First-principles data

YRh2(100) grown on LiC(011); r²SCAN+rVV10; minimum interfacial distance: 1.93 Å; interface dipole potential step ΔV: 1.69 eV
Pd(001) on top of InTaO4(−111) (wolframite type); r²SCAN+rVV10; separation between the metal and substrate slabs: 1.66 Å
β-Ga2O3/β-Al0.5In0.25Ga1.25O3 (substrate: β-Al0.25Ga1.75O3(010)); a dielectric-dependent hybrid with spin–orbit coupling (remark: this method failed a lab check: barrier for holes); valence band offset of the first layer with respect to the second layer: -0.130 eV
WSi2(110)/1L GeS; r²SCAN+rVV10 with HSE06 band edges (remark: the sheet didn't stay whole; this method failed a lab check: a barrier's change between two contacts, against spectra); electron injection barrier: 0.899 eV; hole injection barrier: 1.501 eV